Computed values

* O vacancy with added F near the amorphous La$_{2}$O$_{3}$/amorphous SiO$_{2}$ interface, d$_{int}$ = 3.1 Å (in a-La$_{2}$O$_{3}$, from interface #1): HISS (remark: one site in one model; the glass itself may hold the carrier; the same calculation in HSE06 missed its lab check) transition level above valence band of amorphous La2O3 (+1/0) 4.65 eV, transition level above valence band of amorphous La2O3 (0/-1) 4.98 eV